First-principles data

We ran DFT-LDA on WZr₂Ge₂Si₄ (C222, #21) and found that its heat of formation is -0.50 eV atom⁻¹.
When As₄Se₃SCl₄ (Cm, #8) is calculated with optB88-vdW, the conduction-band effective mass is 0.52 m_e.